DFT results

crystal  symmetry  case  method  remark  result
single Ar atom inserted into amorphous Ta36Si14N50  -  mean over cells, most stable site half filled in equilibrium with ideal Ar gas  r2SCAN  not checked against measurements; the glass itself settled at a site, which makes this unsure; a most stable site has a host atom moved to another place, and a lower one may have been missed; a learned potential made the glass  decadic logarithm of the 25 °C gas pressure in bars 53.5; decadic logarithm of the 100 °C gas pressure in bars 44.1; decadic logarithm of the 400 °C gas pressure in bars 27.4
clean (0001) surface of rhenium  -  N atom (in C2H6N; bonded to 2 C, and to 2 Re of the surface) of the adsorbed product of the step SiMe3(NMe2) → SiMe3* + NMe2*, coverage 0.95 per nm²  PBEsol ΔSCF on r2SCAN+rVV10 geometries  not checked against measurements; the product may have lower forms  core-level N 1s binding-energy shift (relative to N bonded to 2 C and Si in gaseous SiMe3(NMe2), after adding the adsorbate-free surface's work function) -0.08 eV
hexagonal lanthanum sesquioxide  -  vanadium on the La site, charge 0, spin 1, about C3v symmetry, nucleus: La with 7 O at 2.36 to 2.75 Å, 3.93 Å from the atom with the most spin, mean of 6 alike  HSE06  hardly checked against measurements for such a metal; the isotropic part lacks core polarization  A_iso(¹³⁹La) -1.76 MHz; b(¹³⁹La) (A∥ = a_iso + 2b) -0.21 MHz
amorphous ZrO2 on an amorphous SiO2 substrate  -  Si atom (bonded to 4 O at 1.57 to 1.73 Å; 2.2 Å from the defect's centre; 1.5 Å into the amorphous SiO2 from the interface) at an O vacancy (charge +2; 3.1 Å into the amorphous SiO2 from the interface) in a stack  r2SCAN ΔSCF on HSE06 geometries  atoms' shifts narrowly missed their lab check; one small model of the interface; the frozen core made Si's shifts 12% too large in test molecules; not converged with the cell's size  Si 2p CLS vs. the same atom with the defect absent 0.27 eV
aqueous species Hf(C6H4NO2)(OH)(H2O)5²⁺  -  dodecahedral, singlet, ligand bound by 1 carboxyl O and 1 ring N; ligand, in any protonation state: picolinate  B3LYP-D4/C-PCM with no outer waters  -  O-H bond distance (most positive H) 0.972 Å; zero-point vibrational energy (ZPVE) 606.6 kJ mol⁻¹; coordination number of the Hf center 8
Al2O3 on Si(001)  -  Al atom (bonded to 4 O at 1.77 to 1.87 Å and 1 P at 2.64 Å; bonded to the added P; 1.5 Å into the amorphous Al2O3 from the interface) at a Si dangling bond (backed by two Si and one O) with P in place of the Si (charge -2; 0.5 Å into the Si from the interface) in a stack  HSE06 ΔSCF  atoms' shifts narrowly missed their lab check; one small model of the interface; includes a wider rearrangement of the stack; the defect has rebonded away from its first site; the frozen core made Al's shifts 12% off in test molecules  Al 2p binding energy shift relative to the average inside the defect-free amorphous Al2O3 -2.13 eV
HfO2(001) (monoclinic, hydroxylated, 7.6 bridging OH/nm²)  -  band of the antisymmetric Hf-O stretch of O bonded to three Hf (mixed with the skeletal bend at Hf bonded to three Cl and three O; the lower in wavenumber of 2 such; one mode per cell) at the reacting site before the step O-H* + O-HfCl3* → (O)2HfCl2* + HCl (earlier: HfCl4 binds at O-H and loses Cl as HCl; one surface proton had also moved), 1.1 nm² cell  r2SCAN+rVV10  less sure, as it couples to atoms that were held  proportion of the band due to the named motion 32 %
amorphous Ga-Zn oxide (Ga:Zn = 2:1)  -  O atom (bonded to 1 Ga and 2 Zn at 1.82 to 2.00 Å), defect-free, quenched sample 7  r2SCAN  such values missed their lab check; a learned potential made the glass  ¹⁷O C_Q -3.68 MHz; η (EFG) 0.71
CNH2(ads) → NH2(ads) + C(ads) on HfSi(210) with Si termination, indexed with axes b < c < a  -  -  rev-vdW-DF2  not checked against measurements; the surface itself rearranges  reaction energy for separately adsorbed reactants and products 0.05 eV
aqueous cleavage of the Hf-N bond of Hf(NH2)3-NHHf(NH2)3 (a cluster model of a nitrogen-rich nitride of Hf) by HF2⁻  -  3 further explicit waters, etchant at 1 mol/L, a path on which the metal first binds the new group  ωB97M-V/SMD//B3LYP-D4  this method missed its lab check; includes the metal's uptake of water; the metal may hold too few waters; forms with a further bridge, which can be much lower, were left out  ΔE_elec(separated reactants → TS4, H transfer) -524.0 kJ mol⁻¹; electronic energy of the fourth intermediate relative to the separated reactants (with the bond whole and a new group other than water on the metal) -551.3 kJ/mol; Eel(TS5, Hf–N cleavage) − Eel(separated reactants) -516.1 kJ mol⁻¹
carborundum  P63mc, no. 186  Cr_Si at the C-core 90° Shockley partial in the basal plane, 4H polytype, Burgers vector 1/3⟨1-100⟩, line along ⟨11-20⟩, glide plane (0001), core structure: glide set, with the single-period reconstruction, one defect per 12.3 Å of line  r2SCAN  this method missed its lab check in Si  Eb to the dislocation (q = 0, Eb > 0 attractive) 0.99 eV; Eb to the dislocation (q = -1, Eb > 0 attractive) 1.11 eV
monoclinic zirconium(IV) oxide  -  Pb_{Zr} defect, charge +1, spin 1/2, about C1 symmetry, nucleus: O with 1 Pb at 2.09 Å and 2 Zr at 2.09 to 2.14 Å, 2.73 Å from the atom with the most spin  r2SCAN on HSE06 geometries  -  nuclear quadrupole coupling constant of ¹⁷O -4.93 MHz; integrated spin magnetization in the atom's Voronoi volume 0.027 electrons
non-crystalline In-Ga oxide of metal composition In:Ga = 3:1  -  In atom (bonded to 6 O; 2.52 Å from the defect) at interstitial H (charge -1; as a hydroxyl; nearest metals In at 2.5 Å, Ga at 2.7 Å, In at 2.8 Å, In at 2.8 Å and In at 3.1 Å)  r2SCAN  not checked against measurements; a learned potential made the glass; metals trap two of the electrons, and in HSE06 such forms are almost never as stable as charge +1; without the cell's charged background, about 0.2 eV higher per unit of positive charge; with the core hole its sign may differ  initial-state contribution to the In 1s binding energy shift from the average over In atoms in the defect-free film -0.15 eV; change in the atom's initial-state In 1s binding energy on introducing the defect -0.07 eV
initially clean Cu(110) with 8.4 N atoms added per nm²  -  recoil ejection of N from the surface, kick along the outward normal to the N atom, which has 4 N-Cu bonds to the surface and is outermost, 0.72 nm² cell at 0 K  PBEsol on r2SCAN geometries  the same calculation in r2SCAN missed its lab check on differences between elements' cohesive energies  energy cost of removing a neutral nitrogen atom with all atomic positions fixed 6.25 eV
HfSiO4 on Si(001)  -  O atom (bonded to 1 Si at 1.69 Å and 2 Hf at 2.13 to 2.19 Å; 5.4 Å from the defect's centre; 3.1 Å into the amorphous HfSiO4 from the interface) at an O vacancy (charge 0; 2.8 Å into the amorphous HfSiO4 from the interface) in a stack  HSE06 ΔSCF  atoms' shifts narrowly missed their lab check; one small model of the interface; includes a wider rearrangement of the stack; atoms move off their sites  O 1s CLS vs. the same atom with the defect absent 1.13 eV
gaseous NbH(CO)4  -  -  PBE0-D3(BJ)//ωB97X-D3(BJ)  -  relative energy of the triplet state (singlet taken as zero) 46.3 kJ mol⁻¹